Calculated properties

tetragonal BiSc2F3 (I4mm, tetragonal) by r²SCAN+rVV10 => volumetric mass density 4.98 g/cc, energy above the lowest-energy combination of other phases 39 meV/atom, cohesion energy 5.37 eV per atom, D(EF) 0.07 per eV per atom
tetragonal CuSc2O4 (I41/amd, tetragonal) by r²SCAN => volumetric mass density 4.38 g/cc, energy above the lowest-energy combination of other phases 175 meV/atom, cohesion energy 6.13 eV per atom
orthorhombic Mg2FeAlMo2O8 (Pmma, orthorhombic) by r²SCAN+U => volumetric mass density 4.86 g/cc
ZnBe2Te3 (Imm2) by r²SCAN+rVV10 => volumetric mass density 5.34 g/cc, energy above the lowest-energy combination of other phases 9 meV/atom, cohesion energy 3.30 eV per atom
cubic FePt6Cu (Fm-3m, cubic) by r²SCAN => volumetric mass density 18.41 g/cc, energy above the lowest-energy combination of other phases 16 meV/atom, cohesion energy 5.54 eV per atom, D(EF) 0.83 per eV per atom
rhombohedral cobalt diselenide (R-3m, rhombohedral) by r²SCAN+rVV10 => volumetric mass density 6.28 g/cc, cohesion energy 3.73 eV per atom, D(EF) 0.508 per eV per atom [lab value: CoSe2 (Pa-3): density 7.1618 g/cm³ (300 K)]
Tc5RuSb (P-1) by r²SCAN => volumetric mass density 10.09 g/cc, energy above the lowest-energy combination of other phases 100 meV/atom, cohesion energy 5.71 eV per atom, D(EF) 0.71 per eV per atom
B3NO6 (P1) by r²SCAN => volumetric mass density 1.36 g/cc, energy above the lowest-energy combination of other phases 70 meV/atom, cohesion energy 5.92 eV per atom